Computed values

r²SCAN gives MgAg2GeSe4 (#39) a density of 4.988 g/cm³, a mean distance to the nearest neighbour of 2.467 Å, a lattice constant a of 8.361 Å, a lattice constant b of 8.429 Å and a lattice constant c of 11.88 Å.

rSCAN gives Pd2CuSn (#225) (pressurized to 4 GPa) a volume of 15 Å³/atom.

PBEsol predicts that FeGa4Al (#140) (uniaxially strained by +3% along [110]) has a lattice constant a of 6.276 Å, a lattice constant c of 9.434 Å, a density of 6.471 g/cm³, a mean distance to the nearest neighbour of 2.490 Å, a shortest distance from Al to its first shell of neighbours of 2.358 Å and a longest distance from Al to its first shell of neighbours of 2.358 Å.

PBEsol gives Ca4TeSF4 (#65) (uniaxially strained by -1.2% along [010]) a median energy of the optical transitions of 5.724 eV, an energy relative to the unstrained cell of 0.913 meV/atom and a uniaxial stress, positive in tension of -1.212 GPa.

PBEsol gives Hf7Ni6 (R-3m) a formation energy of -0.4 eV/atom.

PBEsol predicts that Mg6O5Se (#12) has a volume of 11 Å³/atom.

r²SCAN predicts that BaIrRhO6 (#149) has a density of states within about 0.4 eV of the Fermi level of 0.553 states/eV per atom.

PBEsol predicts that LiNbCl6 (#148) has a bulk modulus of 14 GPa.

rev-vdW-DF2 gives Hf2NbS3Te3 (#156) ((0001) biaxial strain, ε∥ = -3%, ε⊥ = 0) (remark: doubtful) an energy relative to the unstrained cell of 18.77 meV/atom.

SevenNet-0 (machine-learned potential) predicts that Eu2PBr (R-3m) (-1% uniaxial strain along [11-20]) has an energy relative to the unstrained cell of 0.440 meV/atom and a uniaxial stress, positive in tension of -0.477 GPa.

PBEsol gives BaSrCu2Se2F2 (P4mm) a median energy of the optical transitions of 5.139 eV.

r²SCAN predicts that Al8Sn (I4/mmm) has a volume of 17 Å³/atom.